DFT results

* cubic Y₂O₃ (Ia3̄), substitutional Mn on the Y site, 6-fold O-coordinated Y site, mean distance 2.28 Å, total magnetic moment 4 μB for q = +2 and 3 μB for q = +1: DD-r2SCAN + one-dimensional multiphonon theory with HSE06 coupling (remark: the same atoms are lower as another defect; the host also self-traps holes; from an extrapolated curve; such values missed their lab check badly, and real capture can be far faster) direct multiphonon capture cross-section at 300 K (hole capture at charge +1) 5.5e-19 cm²